{"formula": "non-crystalline In2O3", "case": "In atom (bonded to 5 O and 1 H; to 6 O without the defect; 2.08 Å from the defect) at interstitial H (charge -1; as H on metal; nearest metals In at 1.9 Å, In at 2.1 Å, In at 2.9 Å, In at 3.3 Å and In at 3.4 Å)", "xc": "r²SCAN", "remark": "such values missed their lab check, which had only other elements; a learned potential made the glass; usually not the lowest form at this charge", "¹¹⁵In quadrupole coupling C_Q (eQV_zz/h) [MHz]": -277, "EFG asymmetry parameter η": 0.69}
{"formula": "amorphous HfO2 film with Ti3AlC(001) top and bottom electrodes", "case": "Al atom (bonded to 1 Cl at 2.24 Å and 8 Ti at 2.66 to 3.20 Å; bonded to the added Cl; 0.3 Å into the electrode from the electrode's outer plane) at Cl on O's site (1.9 Å into the amorphous HfO2 from the electrode's outer plane) in a stack", "xc": "LAK ΔSCF on r2SCAN geometries", "remark": "atoms' shifts narrowly missed their lab check; one small model of the interface; the stack's own moments are left out; the frozen core made Al's shifts 12% off in test molecules", "Al 2p BE shift vs. the mean BE inside the defect-free electrode [eV]": 0.41}
{"formula": "RuAl", "sg": "Pm-3m", "case": "Be migration by the vacancy mechanism, on Ru's site, paired with a vacancy of Ru", "xc": "RPBE on r2SCAN geometries", "remark": "not checked against measurements", "vacancy–solute binding energy, positive for attraction [eV]": 0.26}
{"formula": "Co diffusion along the coincidence interface of Cu(111) with C-terminated 3C-SiC(-1-1-1)", "case": "matched at 13:9 surface cells, rotated by 13.9°, SiC strained by -1.4% and -1.4%", "xc": "r²SCAN", "remark": "this method missed its lab check; an idealized interface", "relative energy of substitutional Co, referenced to the most stable Co state there [eV]": 0.00, "energy of the Co_Cu–V_Cu pair relative to the most stable Co state there [eV]": 0.58}
{"formula": "IGZO", "sg": "P2/m", "case": "Li-W pair (Li_Zn–W_In), Ga and Zn ordered in rows, charge +1, spin 1/2, on the In site with 6 O at a mean 2.19 Å, about C1 symmetry, nucleus: Zn with 4 O at 1.94 to 2.06 Å, 3.51 Å from the atom with the most spin", "xc": "PBEsol on HSE06 geometries", "remark": "sensitive to the k-mesh; the isotropic part lacks core polarization", "isotropic hyperfine coupling constant of ⁶⁷Zn [MHz]": 3.73, "⁶⁷Zn anisotropic hyperfine constant b (A∥ = a + 2b) [MHz]": 0.29}
{"formula": "wurtzite GaN co-doped with Be (16.7% of cation sites) and Ge (16.7% of cation sites)", "case": "no applied stress, one SQS realization with cell contents Ga32Be8Ge8N48", "xc": "r2SCAN+rVV10", "remark": "not checked against measurements", "√(C_33^D/ρ) [km s⁻¹]": 8.40}
{"formula": "SiH3SiH2 adsorbed on Si-terminated tetragonal MoSi2(112) precovered with 2.4 (CH3)3CN per nm²", "case": "surface cell area 1.65 nm²", "xc": "optB88-vdW//rev-vdW-DF2", "remark": "the same calculation in rev-vdW-DF2 missed its lab check on clean surfaces", "ΔE_f [SiH4(g)/H2(g) reference] [eV]": -0.49}
{"formula": "a-InGaO (In:Ga = 1:2)", "case": "O atom (bonded to 1 In and 2 Ga; 3.09 Å from the defect) at an O vacancy holding two H (charge +2; as one H on metal and a hydroxyl; the missing O was bonded to 2 In and 1 Ga; nearest metals Ga at 1.9 Å, In at 2.7 Å, Ga at 3.0 Å, Ga at 3.2 Å and In at 3.4 Å)", "xc": "r²SCAN", "remark": "such values missed their lab check; a learned potential made the glass", "NQCC C_Q for ¹⁷O [MHz]": -3.53, "EFG asymmetry parameter η": 0.84}
{"formula": "amorphous Ga2O3", "case": "O atom (neighbours Ga at 1.85 Å (which has 4 O), Ga at 1.88 Å (4 O), Ga at 1.98 Å (4 O); 5.57 Å from the defect) at an O vacancy (charge +1; the missing O was bonded to 3 Ga; nearest metals Ga at 1.9 Å, Ga at 2.2 Å, Ga at 3.1 Å, Ga at 3.1 Å and Ga at 3.2 Å)", "xc": "LAK on r2SCAN geometries", "remark": "a learned potential made the glass; this form is never the stable one in HSE06", "s-orbital spin population in the atom's PAW sphere [electrons]": 0.016, "p component of the local spin magnetization in the PAW sphere [electrons]": 0.073}
{"formula": "reaction NbH3Cp2* → NbH2Cp2* + H* on Si-terminated NbSi2(10-12) precovered with 4.9 I per nm²", "case": "surface cell area 2.05 nm²", "xc": "rev-vdW-DF2", "remark": "this method missed its lab check on clean surfaces' barriers; the surface itself rearranges", "barrier height from the adsorbed reactant to the transition state [eV]": 0.76}
{"formula": "BiSbTe3", "sg": "P2/m", "case": "Mn-for-Sb substitution (Mn_Sb), alloy with ordered site occupancies", "xc": "r2SCAN+rVV10 with HSE06 band edges", "remark": "a further charge may be stable; this method missed its lab check", "maximum stable charge state [e]": 0.00, "lowest stable charge state q [e]": -1}
{"formula": "bond-breaking step CH3CH2OH* → CH2CH2OH* + hydrogen adatom on ruthenium (0001) with a preadsorbed CH2CHCH2 density of 2.9 nm⁻²", "case": "surface cell area 1.02 nm²", "xc": "RPBE//rev-vdW-DF2", "remark": "any barrier to entering the layer is left out", "apparent activation energy relative to the gas-phase reactant [eV]": 1.66}
{"formula": "amorphous In-Ga-Zn-O (In:Ga:Zn = 1:1:2)", "case": "O atom (neighbours Zn at 1.95 Å (which has 4 O), Ga at 1.98 Å (5 O), Zn at 2.08 Å (4 O), In at 2.48 Å (6 O)), pristine, quenched model 6, 1 eV broadening, energies calibrated against the measured ZnO peak", "xc": "r2SCAN with half a core hole", "remark": "such values missed their lab check; a learned potential made the glass", "E_onset (O K-edge, σ = 0.25 Mb) [eV]": 532.04, "intensity-weighted mean energy of the O K-edge absorption (528–548 eV) [eV]": 538.57, "energy of the 1st of 2 peaks in the oxygen K-edge X-ray absorption spectrum [eV]": 534.7, "position of the 2nd of 2 oxygen K-edge absorption peaks [eV]": 545.2}
{"formula": "ferroelectric orthorhombic hafnium oxide", "case": "Al-Ta pair (Al_Hf–Ta_Hf), charge -1, spin 1/2, about C1 symmetry, nucleus: Hf with 7 O at 2.03 to 2.29 Å, 3.46 Å from the atom with the most spin", "xc": "HSE06", "remark": "hardly checked against measurements for such a metal; the electron may be partly the host's own; the isotropic part lacks core polarization", "smallest-magnitude principal value of the ¹⁷⁷Hf hyperfine tensor [MHz]": 8.44, "intermediate-magnitude principal value of the ¹⁷⁷Hf hyperfine tensor [MHz]": 9.01, "¹⁷⁷Hf HFC principal value A_ii (greatest in magnitude) [MHz]": 9.76}
{"formula": "Ta(110) with 0.8 F per nm² on its terrace", "case": "etch step *TaOF + *F → TaOF2(g) (the Ta is an adatom, and takes F from the terrace), 1.23 nm² cell", "xc": "RPBE//r2SCAN+rVV10", "remark": "not checked against measurements; a higher saddle may lie on the way; its electronic state is in doubt", "activation barrier [eV]": 0.73}
{"formula": "CH adsorbate on Al-terminated Al3Ti(110) bearing 10.7 C atoms nm⁻²", "case": "surface cell area 1.4 nm²", "xc": "rev-vdW-DF2", "remark": "the surface itself rearranges; the layer rearranges into a lower form than its reference; an adsorbed state may be short-lived; the layer has a lower arrangement that the search missed; may include a further rebuilding of the surface", "ΔWF on adsorption [eV]": -0.14, "highest harmonic vibrational frequency of the adsorbate [cm-1]": 2975}
{"formula": "purple plague", "sg": "Fm-3m", "case": "Mo-for-Al substitution (Mo_Al), element-rich limits at μ_i = μ_i(pure element) or where a vacancy formation energy reaches zero, other compounds neglected", "xc": "r²SCAN", "remark": "not checked against measurements; may not be converged with the cell's size", "solution energy of Mo under Au-rich conditions, relative to bulk Mo [eV]": 1.97, "solution energy of Mo under Al-rich conditions, relative to bulk Mo [eV]": 2.70}
{"formula": "cubic scandium oxide", "sg": "Ia-3", "case": "vanadium-for-Sc substitution, Wyckoff 24d, CN = 6 (O), d_avg = 2.12 Å", "xc": "DD-RSH-CAM", "remark": "this method missed its lab check on levels", "zero-phonon line (ZPL) for electron capture at q = +1 [eV]": 4.44, "Franck–Condon shift for electron capture at charge +1 [eV]": 1.43, "avg. phonon energy (e⁻ capture at q = +1) [meV]": 81, "lower bound on the Huang–Rhys factor S for electron capture in charge state +1": 17.6, "classical electron capture barrier for charge state +1 [eV]": 1.59, "PL peak position for radiative electron capture by the +1 charge state [eV]": 3.01}
{"formula": "clean Ni(111) single-crystal surface", "case": "ordered monolayer of the phosphonic acid C18H39O3P (R-PO(OH)2 → RPO3H* + ½ H2, R = octadecyl), molecules packed at 3.85 per nm², 1 to a cell", "xc": "optB88-vdW on rev-vdW-DF2 geometries", "remark": "not checked against measurements; uncertain by about 0.2 μB", "change in spin moment of the ferromagnetic slab upon adsorption [μB per molecule]": 0.1}
{"formula": "amorphous In-Ga-Zn-O (In:Ga:Zn = 3:1:2)", "case": "O atom (bonded to 2 In and 2 Zn; 3.04 Å from the defect) at an O vacancy (charge +2; the missing O was bonded to 2 In and 1 Zn; nearest metals Zn at 2.2 Å, In at 2.6 Å, In at 2.6 Å, Zn at 2.9 Å and In at 3.1 Å)", "xc": "HSE06 on r2SCAN geometries", "remark": "such values missed their lab check; a learned potential made the glass", "NQCC C_Q for ¹⁷O [MHz]": -1.83}
{"formula": "H_i near the amorphous-SiO2/β-Ga2O3(-201) heterointerface", "case": "5.9 Å from interface 2 in a-SiO2, bonded to 1 O for q = +1 and to 1 Si for q = -1", "xc": "r²SCAN", "remark": "one site in one model; includes a wider rearrangement of the stack; not converged with the cell's size; its depth differs with its charge; the same calculation in HSE06 missed its lab check", "charge transition level (CTL) +1/-1 with the β-Ga2O3 VBM set to zero [eV]": 2.48}
{"formula": "amorphous In-Ga-Zn oxide (In:Ga:Zn = 3:2:1)", "case": "O atom (bonded to 3 In and 1 Ga; 3.09 Å from the defect) (the lower in coupling of 2 such) at interstitial H (charge +1; as a hydroxyl; nearest metals Ga at 2.4 Å, In at 2.6 Å, Ga at 2.7 Å, Ga at 3.1 Å and Ga at 3.2 Å)", "xc": "LAK on r2SCAN geometries", "remark": "such values missed their lab check; a learned potential made the glass; includes a lasting rearrangement of the glass", "NQCC C_Q for ¹⁷O [MHz]": -0.96}
{"formula": "an O vacancy holding one H in amorphous Ga-Zn oxide (Ga:Zn = 1:5)", "case": "charge +1, with H bonded to Zn at 1.64 Å, Zn at 1.79 Å, and 2.49 Å from the nearest O", "xc": "r²SCAN", "remark": "a learned potential made the glass; this method's wavenumbers just missed their lab check", "highest-frequency H vibrational mode (harmonic) [cm-1]": 1530, "Bader charge of H [e]": -0.44}
{"formula": "amorphous In-Ga oxide (In:Ga = 3:1)", "case": "Ga atom (bonded to 5 O; 2.88 Å from the defect) at interstitial H (charge -1; as H on metal; nearest metals Ga at 1.7 Å, In at 2.3 Å, Ga at 2.9 Å, Ga at 3.2 Å and In at 3.3 Å)", "xc": "r²SCAN", "remark": "not checked against measurements; a learned potential made the glass; usually not the lowest form at this charge; without the cell's charged background, about 0.2 eV higher per unit of positive charge; with the core hole its sign may differ", "initial-state Ga 1s core-level binding energy shift relative to the Ga average in the defect-free film [eV]": 0.12, "ΔE_B(Ga 1s, initial state) with respect to the same site in the defect-free cell [eV]": 0.05}